Computed values

SiOCH model surface of methylated a-SiO2 (2.8 Si-CH3/nm², 1.4 OH/nm²), reaction Ru(tmm)(CO)3 → Ru(tmm)(CO)2* + CO (Ru(tmm)(CO)3 = tricarbonyl(trimethylenemethane)ruthenium) at a full inhibitor layer of butylphosphonic acid (bound by BuPO3H2 + OH* → PC4H10O3* + H2O; 0.7 per nm²), 1.45 nm² cell / r2SCAN+rVV10 (remark: one patch of a glass that a learned potential made; the slab may have a lower form) / partial charge of the reacting O atom at the transition state from Bader analysis: -1.67 e / partial charge of the reacting Ru atom at the transition state from Bader analysis: 0.85 e / partial charge of the reacting C atom at the transition state from Bader analysis: 1.18 e